Computed values

B2 potassium fluoride, Br substituting for F (Br_F), 1 of 16 replaced; HSE06; computed widest gap in the density of states around EF: 7.406 eV; computed E_LUMO − E_HOMO: 7.406 eV [experimental value: undoped KF (rock-salt, Fm-3m): band gap = 11.0 eV (approximate)]
InGa3Al2As6 [P1], neutral As-site vacancy (V_As) (site 3 of 6), 24-atom supercell, referenced to the pure elements; HSE06 (remark: doubtful: it includes the strain energy of another functional's geometry); E_f: 3.72 eV
Pd8AgZn2 [Immm]; HSEsol; computed E_gap: 0.00 eV
Ta2CrWN2 [P4mm]; HISS; average volume per atom: 11.5 Å3/atom
VPd2NiGe2(100) [P21/m], film thickness 18.6 Å; r2SCAN; average DOS within approximately ±0.2 eV of the Fermi level: 0.618 states/eV per atom
Ti3Pd7 [C2/m], (100) surface, 6.9 Å film; r2SCAN; specific surface energy: 1.99 J/m2
Co3Cu4(11-20) [R3m], film thickness 3.7 Å; r²SCAN+rVV10; computed E_gap: 0.00 eV
PtPdNi2 [R-3m], (11-20) surface, 4.0 Å film; r2SCAN; magnetization M: 0.67 Bohr magnetons per atom
VSe2N3Cl2 [P-1]; PET-OMat-S+D3(BJ) (machine-learned potential); incompressibility: 18 GPa
CdHgZn2Te4 [Amm2], neutral Cd-on-Hg antisite, 32-atom cell; r2SCAN; mean radial shift ⟨Δr⟩ of the defect's first neighbours (negative if inward): -0.008 Å; maximum host-atom displacement: 0.008 Å
Al6P5Sb(100) [C2], film thickness 5.9 Å; HSE06; electron affinity (EA): 4.94 eV
Nb4VMn5(110) [P4/mmm], film thickness 8.5 Å; PBEsol (remark: doubtful); specific surface energy: 2.87 J/m2
ScNi2Ge2 [I4/mmm]; SevenNet-l3i5 (machine-learned potential); VRH shear modulus G: 23.46 GPa; isotropic Young's modulus in the Voigt–Reuss–Hill (VRH) scheme: 65.93 GPa; C11: 127.3 GPa; C12: 99.34 GPa; C13: 110.7 GPa; C33: 173.3 GPa
MgScNiCu(110) [F-43m], film thickness 4.4 Å; TASK; vacuum work function: 2.89 eV
YbFe4Ge2(100) [P42/mnm], film thickness 3.5 Å; HSE03 (remark: doubtful); vacuum work function: 4.39 eV
MgAg2In [Fm-3m], Pt substituting for Ag (Pt_Ag), 1 of 16 replaced; OFR2 (remark: doubtful); average DOS within approximately ±0.4 eV of the Fermi level: 0.234 states/eV per atom
Ir5Rh4Co [P4/mmm]; HSE06; average DOS within approximately ±0.4 eV of the Fermi level: 0.751 states/eV per atom; spin polarization near the Fermi level: 0.16 %; largest single-site spin moment (m_max): 2.336 μ_B
TaW5Mo6(001) [Immm], film thickness 6.7 Å; PBEsol; average DOS within approximately ±0.2 eV of the Fermi level: 0.917 states/eV per atom
ordered Sn1.5Si1.5N4 [C2], Ga substituting for Si (Ga_Si) (site 2 of 2), 1 of 6 replaced; BEEF-vdW; net spin magnetisation per cell: 0.999 μ_B; largest single-site spin moment (m_max): 0.120 μ_B
CsAc2F7(100) [Cmmm], film thickness 3.9 Å; r2SCAN; ionization potential: 7.90 eV
TiNi5Cu2(100) [I4/mmm], film thickness 5.4 Å; LDA (remark: doubtful: it includes the strain energy of another functional's geometry); specific surface energy: 2.98 J/m2
CaCo2B2N(100) [I4/mmm], film thickness 5.1 Å; r2SCAN; magnetization M: 0.35 Bohr magnetons per atom
MgZrN2 [I41/amd]; r2SCAN; a: 4.458 Å; unit-cell parameter c: 9.209 Å; density: 5.211 g cm⁻³; average nearest-neighbor distance: 2.217 Å; shortest interatomic distance d_min: 2.212 Å
YScN2 [Cmmm], C substituting for N (C_N) (site 4 of 4), 1 of 24 replaced; MACE-MPA-0 (machine-learned potential); substitution energy: 3.44 eV